Calculated properties

crystal; system; method; remark; core-level Al 2p3/2 binding energy (from the vacuum level of the adsorbate-free surface, calibrated to one measured line) [eV]
bare α-Al2O3(0001); "surface Al atom (bonded to 3 O, and to C of the adsorbate; 0.3 Å above the adsorbate-free surface's top heavy atom) beside intact adsorbed thiophene, coverage 0.73 per nm²"; r2SCAN ΔSCF on r2SCAN+rVV10 geometries; "its lab check passed, but had no case like this; its calibration, in a metal, may not carry over"; 78.51